First-principles data

According to DFT-PBEsol, IrRhCo2 (Cm) (-1% uniaxial strain along [010]) has a longest Rh–neighbour distance in the first coordination sphere of 2.624 Å and an average strain perpendicular to the loading direction of 0.240 %.
According to DFT-PBE, CuAl5 (R-3c) has a cell volume per atom of 15.8 Å³ per atom.
At the PBE+U level, orthorhombic BiNiO5Sr2 (Ima2) shows a maximum local spin moment of 1.770 μ_B.
According to DFT-PBEsol, tetragonal AlNbO6Sr2 (P4/mmm) (-2% (100) biaxial strain) has a computed lowest direct band-gap energy E_dir of 0.966 eV.